Calculations on Li substituting for Pt in L12 TiPt3 [Pm-3m] (1 in 24) with PBEsol yield an average DOS within approximately ±0.4 eV of the Fermi level of 0.828 states/eV per atom.
With r2SCAN, we obtain for the (100) face of titanium vanadium tungsten nitride (TiV₂WN₂) [Imm2, no. 44] (5.9-Å-thick slab) a γ_surf of 2.2 J/m^2.
With vdW-DF3-opt1, we obtain for the neutral v_Y defect in intermetallic LaYBi [P4/nmm, no. 129] (supercell size: 24 atoms, reference: pure elements) (remark: doubtful: it includes the strain energy of another functional's geometry) a defect formation energy of 1.0 eV.
Calculations on Sc4Ni4GaSi3 [P2/m] with r2SCAN yield a Ga–neighbour distance averaged over the 6 closest atoms of 2.511 Å and a Si–neighbour distance averaged over the 6 closest atoms of 2.462 Å.
Calculations on the Sb_Si defect in molybdenum nickel silicide (MoNi₂Si₂) [P4/mbm, no. 127] (1-in-12 replacement) with PBEsol yield an average DOS within approximately ±0.4 eV of the Fermi level of 0.314 states/eV per atom.
With PBEsol, we obtain for ordered Hf₀.₂₅Zr₀.₂₅Ti₀.₅N [P4mm, no. 99] a frequency of the lowest Γ-point optical mode (negative values denote imaginary frequencies) of 132.8 1/cm.
With BEEF-vdW, we obtain for the Pd_Co defect in a sheet of cobalt oxide (CoO₂) (1-in-12 replacement) a workfunction of 8.0 eV.
With PBEsol, we obtain for the Pd_Al defect (13-fold site) in iron aluminum silicide (Fe₃Al₂Si₃) [P-1, no. 2] (1-in-8 replacement) a ΔE_sub of 1.2 eV.
With PET-OMat-S (machine-learned potential), we obtain for intermetallic La₃YBi₄ [Cmmm, no. 65] a volume of 36 Å^3/atom.
Calculations on the neutral Baᵢ defect in barium titanium sulfide (BaTi₄S₈) [R-3m, no. 166] (supercell size: 26 atoms, reference: pure elements) with MACE-MPA-0 (machine-learned potential) yield a defect formation energy of -2.1 eV.
With HSE06, we obtain for the Ge_Ga defect (site 1 of 3) in Ga₃In₃As₂Sb₄ [Pmm2, no. 25] (1-in-6 replacement) a calculated HOMO-LUMO gap of 0.000 eV.
Calculations on the neutral v_Pd defect in intermetallic Y₂Pd₂Al [P4/mbm, no. 127] (supercell of 30 atoms) with r2SCAN yield an average DOS within approximately ±0.4 eV of the Fermi level of 0.604 states/eV per atom.
Calculations on the Sn_Rh defect in intermetallic VRh₃ [Pm-3m, no. 221] (1-in-24 replacement) with HSE06 yield a ΔE_sub of 0.0 eV.
With PBEsol, we obtain for the (10-10) face of zirconium rhodium arsenide (ZrRhAs) [P-62m, no. 189] (22.9-Å-thick slab) (remark: doubtful: the cell's symmetry or starting geometry may have kept it from a lower structure) a workfunction of 3.6 eV.
Calculations on Na₂H₂Cl₃F [Pm, no. 6] with r2SCAN yield a volume of 19 Å^3/atom.
With HSE06, we obtain for W substituting for Ti (next to 8 Ga and 4 Ti) in Ti3Ga5 [Pmmm] (1 in 12) an average DOS within approximately ±0.4 eV of the Fermi level of 0.315 states/eV per atom.